Computed values

Within r2SCAN, the V_In× defect (site 1 of 2) in tetragonal Au2In2BiSb in P-4m2 (relative to the pure elements, supercell of 24 atoms) is found to have an E_f of 1.0 eV.
Within r2SCAN+rVV10, the He_i× defect in tetragonal VMnAl2 in P4/mmm (relative to the pure elements, supercell of 32 atoms) (remark: doubtful: it includes the strain energy of another functional's geometry) is found to have an E_f of 4.7 eV.
Within HSE06, the As_In× defect in monoclinic InGa3As4 in Pm (relative to the pure elements, supercell of 32 atoms) (remark: doubtful: it includes the strain energy of another functional's geometry) is found to have an E_f of 2.0 eV.
Within PBEsol, a neutral Rb interstitial in Rb3PtH5 in P4/mbm (36-atom cell, from the pure elements) is found to have an E_f of 1.5 eV.
The Al_Sc× defect in trigonal Sc3AgAl3Ge2 in P31m (relative to the pure elements, supercell of 27 atoms) was studied in HSE06 (remark: doubtful: it includes the strain energy of another functional's geometry), where its E_f equals 2.3 eV.
The Ge_Ni× defect (site 1 of 3) in tetragonal Y2Ni4Ge3Si in P-4m2 (relative to the pure elements, supercell of 30 atoms) was studied in SevenNet-l3i5 (machine-learned potential), where its E_f equals 0.9 eV.
The V_Bi× defect in tetragonal PtPd9Bi2 in P4/mmm (relative to the pure elements, supercell of 24 atoms) was studied in SCAN+rVV10 (remark: doubtful: it includes the strain energy of another functional's geometry), where its E_f equals 2.8 eV.
The V_Sr× defect in rhombohedral SrZn3Sb3 in R-3 (relative to the pure elements, supercell of 28 atoms) was studied in PET-OMat-S (machine-learned potential), where its E_f equals 3.1 eV.